Simulation summary

crystal, symmetry, case, theory, remark, result
RbHS, "Cmcm, #63", "at 3 GPa, started as Cmcm", DFT-PBEsol, -, static εr 6.2
SrH2SnO2BrCl, "Cm, #8", -, DFT-PBEsol, -, calculated smallest valence-to-conduction band gap at the same k-point 2.645 eV
HfTa2WO10, "P4mm, #99", -, DFT-HSE06, without LO-TO splitting, top zone-centre optical mode 1048 1/cm
LaNiCuSi, "P6_3mc, #186", on the lattice of SrNiCuSi, revTPSS, -, D(E) averaged from about 0.2 eV below to about 0.2 eV above EF 0.708 states/eV per atom
SiTe, "Cmc2_1, #36", -2% biaxial strain in the (010) plane, rVV10, -, strain energy 6.514 meV/atom; average in-plane stress (tensile positive) -1.794 GPa
La6SbAs3Se2, C2, -, DFT-PBEsol, -, "D(E) averaged from about 0.4 eV below to about 0.4 eV above EF 0.359 states/eV per atom; Hill-averaged shear modulus GH 39.91 GPa; E_Hill 100.7 GPa; isotropic Poisson ratio (VRH) 0.262; speed of sound (longitudinal, polycrystalline) 4.399 km s⁻¹; speed of sound (shear waves, polycrystal) 2.498 km s⁻¹"
MgHfO3, "R3c, #161", -, HISS, -, highest zone-center phonon frequency of the computed cell 786.7 1/cm
SrNi2Si2, "I4/mmm, #139", -, HSE12s, -, D(E) averaged from about 0.2 eV below to about 0.2 eV above EF 0.454 states/eV per atom
CaMgC3, "Pmn2_1, #31", -, DFT-PBEsol, -, K0 75 GPa
CsKBi2O5, "P1, #1", -, DFT (LDA), doubtful: it includes the strain energy of another functional's geometry, energy relative to the composition-weighted average of Cs2Bi2O5 and K2Bi2O5 in their P1 forms 19.62 meV/atom
WCl6, "R-3, #148", at 8 GPa, rVV10, -, lowest q = 0 optical phonon frequency ν_opt (minus sign if imaginary) 117.5 1/cm
TiNbGe, "Ima2, #46", -, MACE-MPA-0 (machine-learned potential), without LO-TO splitting, top zone-centre optical mode 253 1/cm
InGaBAs3, "Imm2, #44", -, DFT-PBEsol, -, formation energy per atom 0.04 eV/atom
RuAl2, "Fddd, #70", -1% biaxial strain in the (001) plane, DFT-r2SCAN, -, largest Ru–ligand distance in the first coordination shell 2.690 Å; strain perpendicular to the (001) plane 0.486 %
Li2TiF6, "P-31m, #162", +2.25% shear strain between [0001] and [1-100], rev-vdW-DF2, -, calculated smallest valence-to-conduction band gap at the same k-point 4.681 eV
Hg3SSe2, P3m1, -, M06-2X, -, calculated Eg 2.40 eV